We ran DFT-PBEsol on monoclinic Pb₃SSeTe (space group C2/m, No. 12) ((100) in-plane biaxial strain of +1.2%) (remark: doubtful: the gap is so narrow that the bands may be inverted) and found that its orientationally averaged effective hole mass (harmonic average) is 0.114 m0.